Hf2TcRu [Fm-3m] / r²SCAN / imaginary dielectric function ε$_2$ (interband only) at 0.5 eV 14 / imaginary dielectric function ε$_2$ (interband only) at 0.75 eV 10 / imaginary dielectric function ε$_2$ (interband only) at 1 eV 7.7 / imaginary dielectric function ε$_2$ (interband only) at 1.25 eV 7.3 / imaginary dielectric function ε$_2$ (interband only) at 1.5 eV 6.1 / imaginary dielectric function ε$_2$ (interband only) at 2 eV 16
TlUH2Cl8 [P-1] / r2SCAN+rVV10 / occupation n_6s per Tl atom 2.0 / centre of gravity of the occupied Tl 6s states with respect to the top of the valence band -3.25 eV / occupation n_6p per Tl atom 0.6 / occupation n_6d per U atom 2.5 / occupation n_5f per U atom 2.7 / centre of gravity of the occupied U 5f states with respect to the top of the valence band -1.24 eV
LaPtAl$_5$ [P4/mmm] / r²SCAN / imaginary dielectric function ε$_2$ (interband only) at 0.5 eV 27 / imaginary dielectric function ε$_2$ (interband only) at 0.75 eV 21 / imaginary dielectric function ε$_2$ (interband only) at 1 eV 24 / imaginary dielectric function ε$_2$ (interband only) at 1.25 eV 24 / imaginary dielectric function ε$_2$ (interband only) at 1.5 eV 18 / imaginary dielectric function ε$_2$ (interband only) at 2 eV 18
Sc$_3$MgCo [P2$_1$/m] / r²SCAN / elastic stiffness C46 9.0 GPa